DFT results

[r²SCAN+U] TlBe2NpCl8 (space group R-3): energy separation between the spin-up and spin-down valence band maxima = 0.91 eV, energy of the other spin channel's band edge above the conduction band minimum = 0.82 eV
[r2SCAN meta-GGA] Ba7AgB6O18 (space group P-1): energy separation between the spin-up and spin-down valence band maxima = 0.20 eV, energy of the other spin channel's band edge above the conduction band minimum = 0.52 eV
[r²SCAN+rVV10] PaY2Li2Se6 (space group C2/m): energy separation between the spin-up and spin-down valence band maxima = 1.55 eV, energy of the other spin channel's band edge above the conduction band minimum = 0.11 eV
[r²SCAN+rVV10] CuC32N8Cl16 (space group C2/m): energy separation between the spin-up and spin-down valence band maxima = 0.01 eV, energy of the other spin channel's band edge above the conduction band minimum = 0.02 eV
[r²SCAN+rVV10] PuKS2 (space group R-3m): energy separation between the spin-up and spin-down valence band maxima = 2.13 eV, energy of the other spin channel's band edge above the conduction band minimum = 0.99 eV
[r²SCAN+rVV10] C22H18CoN2O10 (space group P-1): energy separation between the spin-up and spin-down valence band maxima = 0.37 eV, energy of the other spin channel's band edge above the conduction band minimum = 0.01 eV
[r²SCAN+rVV10] Cs2VSe3 (space group Cmcm): energy separation between the spin-up and spin-down valence band maxima = 0.11 eV, energy of the other spin channel's band edge above the conduction band minimum = 0.58 eV
[r2SCAN meta-GGA] CrY3S6 (space group Pnnm): energy separation between the spin-up and spin-down valence band maxima = 0.03 eV, energy of the other spin channel's band edge above the conduction band minimum = 0.34 eV